According to DFT-r2SCAN, a Ga atom (bonded to 4 O; 3.65 Å from the defect) at an O vacancy holding one H (charge +1; as H on metal; the missing O was bonded to 2 Ga and 1 Zn; nearest metals Ga at 1.8 Å, Zn at 2.0 Å, Ga at 2.8 Å, Ga at 3.5 Å and Ga at 3.6 Å) in amorphous Ga-Zn oxide (Ga:Zn = 1:1) (remark: such values missed their lab check; a learned potential made the glass) has a C_Q(⁷¹Ga) of -16.3 MHz and a ηQ of 0.73. Measurements on TiN (Fm-3m) find a work function of 3.74 eV. At the r2SCAN+rVV10 on rescaled PBEsol geometries level, a TiN(335) slab (Fm-3m) (unreconstructed, vicinal to Ti-ended (111), second lowest-energy edge termination in PBEsol at midway chemical potentials, whose least coordinated atom is Ti with 3 neighbours, with 0.33 more N atoms per period than the crystal and its terraces would have) (remark: not checked against measurements; run without spin, though a magnetic state lies lower) shows a work function φ of 4.2 eV. At the DFT-HSE06 level, interstitial O in cubic Y2O3 (Ia-3) (net spin 0 μB at charge +2 and 1 μB at charge +1) (remark: one vibration describes it poorly; from an extrapolated curve; such values missed their lab check) shows a Huang–Rhys factor in charge state +2, starting from the geometry of charge state +1 of 31. According to RPBE//r2SCAN+rVV10, the reaction O-H* + SiH2(NEt2)2 → O-SiH2(NEt2)* + HNEt2 (first ligand exchange) on hydroxylated wurtzite ZnO(10-10), with 3.0 terminal OH, 3.0 bridging OH and 3.0 H2O per nm² (1.34 nm² cell) (remark: r2SCAN+rVV10 missed its lab check on barriers; a higher saddle may lie on the way; a lower path may exist; crowded by its periodic images; the by-product is still bonded) has a reverse activation energy, taken as the largest rise from a minimum to a saddle point of 0.22 eV. According to r2SCAN+rVV10, the reaction Si-C + H2S → Si-SH + H-C of one molecule with one Si-C bond in amorphous SiC:H with a hydrogen content of 42 at.% (simulation cell Si40C44H60) (at one 1.9 Å bond picked for a low transition state, with the attacked Si bonded to 4 C, and the leaving C to 4 Si at angles of 86°, 121° and 122° to the bond) (remark: the glass is a bond-switching model) has a ΔE_ZPE (free gas + empty glass → pre-reactive complex) of 0.08 eV and a ZPE correction to the reaction energy (from the gas-phase molecule and pristine glass) of 0.15 eV. According to DFT-HSE06, Ga on Al's site next to Mg on Al's site in alpha-Al2O3 (R-3c) (charge 0, spin 1/2, about C1 symmetry, nucleus: Al with 6 O at 1.83 to 2.01 Å, 1.84 Å from the atom with the most spin) (remark: the isotropic part lacks core polarization) has an a_iso(²⁷Al) of -24.9 MHz and a b(²⁷Al) = (A∥ − A_iso)/2 of 1.06 MHz. At the optB86b-vdW on r2SCAN geometries level, a substitutional osmium impurity at the tantalum site (OsTa) in TaC (Fm-3m) (remark: not checked against measurements) shows an Os impurity formation energy, referenced to bulk Os and bulk Ta of 3.89 eV. At the PBEsol with a finer k-mesh on r2SCAN+rVV10 geometries level, an orthorhombic (Pca2_1) ZrO2(001) ferroelectric capacitor with Ti(0001) electrodes at zero bias (8 cation planes thick, hcp Ti strained to fit the film, abrupt single-domain model, polarization counted from cubic fluorite) (remark: the same calculation in r2SCAN+rVV10 missed its lab check; includes any change in the interface's bonding) shows a switching-induced shift of the electron injection barrier (P away from minus toward the electrode) of 0.30 eV. According to r2SCAN ΔSCF on r2SCAN+rVV10 geometries, a C atom (bonded to H and 2 N; C-N 1.33 to 1.35 Å) of intact adsorbed 1,2,4-triazole on hydroxylated monoclinic ZrO2(-111), with 4.5 bridging OH per nm² (coverage 0.75 per nm²) (remark: its lab check passed, but had no case like this) has a C 1s core ionization energy (relative to the vacuum level of the surface with no adsorbate, calibrated using one experimental peak) of 291.32 eV. At the DFT-PBEsol level, randomly placed Rh atoms on Al sites in Al3Sc (Pm-3m) (2.9 per 100 lattice sites, or 4% of the Al sites) shows a smallest nearest-neighbour separation between rhodium atoms of 3.00 angstrom, a closest Rh···Sc contact of 2.83 angstrom, a closest Rh···Al contact of 2.68 angstrom, a smallest nearest-neighbour separation between scandium atoms of 3.98 angstrom, a closest Sc···Al contact of 2.78 angstrom and a smallest nearest-neighbour separation between aluminum atoms of 2.69 angstrom. At the r2SCAN+rVV10 level, the etch step (*Ge)2(*SiCl)GeCl → the surface without it + GeCl2(g) (GeCl2 leaving, with its neighbour's Cl; once the site has reacted with 1 Cl2) on clean Si0.5Ge0.5(100)-p(2×2) with buckled dimers (1.22 nm² cell) (remark: one random arrangement of the alloy; the saddle covers only part of the step; the saddle may be that of another motion) shows a change in outward dipole moment per cell from the initial surface to the transition state of 0.22 e Å, a Hirshfeld partial charge on the reacting silicon in the transition state of 0.13 e and a Hirshfeld partial charge on the reacting chlorine in the transition state of -0.08 e. At the r2SCAN+rVV10//rev-vdW-DF2 level, the reaction Ru(Me-amd)2(CO)2* + O* → Ru(Me-amd)(CO)2* + CH3NC(CH3)(O)NCH3* on Ru(10-15) precovered with 5.9 O per nm² (1.69 nm² cell, Me-amd: N,N'-dimethylacetamidinate) (remark: the same calculation in rev-vdW-DF2 missed its lab check on clean surfaces' barriers; the layer rearranges into a higher form than its reference, and a lower one may exist; the search may have missed a lower arrangement of the layer; the path's real top is probably higher; only an estimate, as no saddle converged) shows an activation barrier with respect to the separately adsorbed reactants of 1.31 eV. According to ωB97X-D3(BJ), the first-order saddle point on the gas-phase ligand-exchange pathway from Ti(CH3)2I2 + Al(CH3)3 to Ti(CH3)3I + Al(CH3)2I (singlet path) has an Al-I distance (forming bond) of 2.68 angstrom and an Al–I Mayer bond order (forming bond) of 0.66. At the r2SCAN molecular dynamics level, the tellurium recoil atom in Sb2Te3 (tetradymite structure, bonded to 3 Sb, 140-atom cell at 0 K, at r2SCAN+rVV10's lattice, kicked about 3° off [0001], 53° from pointing at a bonded neighbour, on a line that passes 2.3 Å from the Te atom 3.8 Å ahead, one trajectory after a recoil of 11.9 eV) shows a PKA kinetic energy at t = 884.1 fs of 0.26 eV and a PKA kinetic energy at t = 1319.1 fs of 0.02 eV. According to DD-PBE0 on HSE06 geometries, a hydrogen–hydrogen defect pair (H_i–H_i) in zircon-type ZrSiO4 (charge -1, spin 1/2, about C1 symmetry, nucleus: H with 1 H at 0.74 Å and 1 Zr at 2.29 Å, part of the defect, 2.74 Å from the atom with the most spin) (remark: this charge is never the stable one) has a ¹H isotropic hyperfine coupling constant of 20.9 MHz, a ¹H dipolar hyperfine coupling T (A∥ = a_iso + 2T) of -3.61 MHz and a ∫(ρ↑ − ρ↓) dV over the atom's Voronoi cell of 0.030 electrons. According to r2SCAN ΔSCF on r2SCAN+rVV10 geometries, an I atom (bonded to Ti of the surface; one of 4 alike) of reacted SiI4 (split into Si (on Si and Ti) and 4 × I (on Ti)) on bare C54-TiSi2(001) (coverage 0.64 per nm²) (remark: not checked against measurements; the thin slab distorts; the surface is metastable, as it has a lower form; other products may be lower) has an I 3d5/2 binding energy shift relative to I bonded to Si in gas-phase SiI4 (work function of the adsorbate-free surface added) of -4.02 eV, an I 3d5/2 BE shift, initial-state part (adsorbate-free surface WF added, reference: I bonded to Si in gas-phase SiI4) of -1.67 eV and an I 3d5/2 BE shift due to final-state effects, referenced to I bound to Si in SiI4 vapor (WF of the adsorbate-free surface added to the BE) of -2.35 eV.